amorphous SiO2 with 4.1 Si-CH3 groups/nm², reaction Hf(MeCp)2Me(OMe) → Hf(MeCp)2(OMe)* + Me* (opening one of the surface's Si-O bonds; Hf(MeCp)2Me(OMe) = methoxo(methyl)bis(methylcyclopentadienyl)hafnium), 1.45 nm² of surface per supercell by HSE06-D3(BJ)//r2SCAN+rVV10 (remark: r2SCAN+rVV10 missed its lab check on barriers; a lower path may exist; may include the release of crowding strain; one patch of a glass that a learned potential made; the slab may have a lower form) => Ea from the adsorbed state 2.10 eV, ΔE‡ relative to the separated reactants 1.23 eV
clean Ru(0001) surface, butyl(dimethylamino)dimethylsilane adsorbed, 1.01 nm² of surface per supercell by transition-state theory on r2SCAN+rVV10 (remark: crowded by its periodic images) => Arrhenius activation energy Ea,des for desorption of the intact molecule, T = 250 °C 1.82 eV, log10 of the frequency factor for molecular desorption in s⁻¹ at 250 °C 20.2, decadic logarithm of the molecular desorption rate constant in s⁻¹ at 150 °C -1.5, decadic logarithm of the molecular desorption rate constant in s⁻¹ at 250 °C 2.7, decadic logarithm of the molecular desorption rate constant in s⁻¹ at 350 °C 5.5, decadic logarithm of the molecular desorption rate constant in s⁻¹ at 450 °C 7.5
low-density non-crystalline InGaZnO4 (mass density 5.24 g/cm³), In atom (neighbours O at 2.06, 2.07, 2.09 and 2.30 Å; H at 1.80 Å; nearest metal Zn at 2.98 Å; 1.8 Å from the defect) at an O vacancy holding one H (charge +1; as H on metal; the missing O was bonded to 2 In and 2 Zn; nearest metals In at 2.0 Å, Zn at 2.2 Å, In at 2.2 Å, Zn at 2.3 Å and Ga at 3.4 Å) by LAK on r2SCAN geometries (remark: such values missed their lab check, which had only other elements; a learned potential made the glass) => ¹¹⁵In NMR quadrupolar coupling parameter C_Q -203 MHz, η (EFG) 0.28
OH-terminated amorphous HfO2 (6.7 OH nm⁻²), 1,2-ethanedithiol adsorbed, 1.19 nm² of surface per supercell by transition-state theory on r2SCAN+rVV10 (remark: not checked against measurements; one patch of a glass that a learned potential made) => Arrhenius activation energy Ea,des for desorption of the intact molecule, T = 250 °C 1.08 eV, log10 of the frequency factor for molecular desorption in s⁻¹ at 250 °C 17.3, decadic logarithm of the molecular desorption rate constant in s⁻¹ at 150 °C 4.4, decadic logarithm of the molecular desorption rate constant in s⁻¹ at 250 °C 6.9, decadic logarithm of the molecular desorption rate constant in s⁻¹ at 350 °C 8.5, decadic logarithm of the molecular desorption rate constant in s⁻¹ at 450 °C 9.7